Computed values

Crystal	Symmetry	Method	Result
Ba3SrSb2O9	P-3m1	r²SCAN + SOC	valence spin splitting 0.00 meV; valence spin splitting coefficient α 0.00 eV Å; conduction spin splitting 0.00 meV; conduction spin splitting coefficient α 0.00 eV Å
vanadium dioxyfluoride	Pbcm	r²SCAN + SOC	valence spin splitting 0.00 meV; valence spin splitting coefficient α 0.00 eV Å; conduction spin splitting 0.00 meV; conduction spin splitting coefficient α 0.00 eV Å
CsInIBr	Pm	r²SCAN + SOC	valence spin splitting 32 meV; valence spin splitting coefficient α 0.41 eV Å; conduction spin splitting 96 meV
RbCr2RhO8	C2/m	r²SCAN + SOC	valence spin splitting 0.00 meV; valence spin splitting coefficient α 0.00 eV Å; conduction spin splitting 0.00 meV; conduction spin splitting coefficient α 0.00 eV Å
ordered Sr0.5Ca0.5S3	C2	r²SCAN + SOC	valence spin splitting 0.00 meV; conduction spin splitting 0.00 meV
Li8SnO6	R-3	r²SCAN + SOC	valence spin splitting 0.00 meV; valence spin splitting coefficient α 0.00 eV Å; conduction spin splitting 0.00 meV; conduction spin splitting coefficient α 0.00 eV Å
CsRbGeOSeS	C2/m	r²SCAN + SOC	valence spin splitting 0.00 meV; valence spin splitting coefficient α 0.00 eV Å; conduction spin splitting 0.00 meV; conduction spin splitting coefficient α 0.00 eV Å
ordered SnSe1.5S0.5	R-3m	r²SCAN + SOC	valence spin splitting 0.00 meV; valence spin splitting coefficient α 0.00 eV Å; conduction spin splitting 0.00 meV; conduction spin splitting coefficient α 0.00 eV Å
Rb2As3	Fmmm	r²SCAN + SOC	valence spin splitting 0.00 meV; valence spin splitting coefficient α 0.00 eV Å; conduction spin splitting 0.00 meV; conduction spin splitting coefficient α 0.00 eV Å
magnesium indium sulfide	P4122	r²SCAN + SOC	valence spin splitting 0.00 meV; conduction spin splitting 0.00 meV
cadmium selenate	Pmn21	r²SCAN + SOC	valence spin splitting 0.00 meV; conduction spin splitting 0.00 meV
Ba2SiS8O28	P21/c	r²SCAN + SOC	valence spin splitting 0.00 meV; valence spin splitting coefficient α 0.00 eV Å; conduction spin splitting 0.00 meV; conduction spin splitting coefficient α 0.00 eV Å
SrIn2As2	P63/mmc	r²SCAN + SOC	valence spin splitting 0.00 meV; valence spin splitting coefficient α 0.00 eV Å; conduction spin splitting 0.00 meV; conduction spin splitting coefficient α 0.00 eV Å
C15H12N2O6	P-1	r²SCAN + SOC	valence spin splitting 0.00 meV; valence spin splitting coefficient α 0.00 eV Å; conduction spin splitting 0.00 meV; conduction spin splitting coefficient α 0.00 eV Å
Na14Al4O13	P21/c	r²SCAN + SOC	valence spin splitting 0.00 meV; valence spin splitting coefficient α 0.00 eV Å; conduction spin splitting 0.00 meV; conduction spin splitting coefficient α 0.00 eV Å
lithium bicarbonate	P-1	r²SCAN + SOC	valence spin splitting 0.00 meV; valence spin splitting coefficient α 0.00 eV Å; conduction spin splitting 0.00 meV; conduction spin splitting coefficient α 0.00 eV Å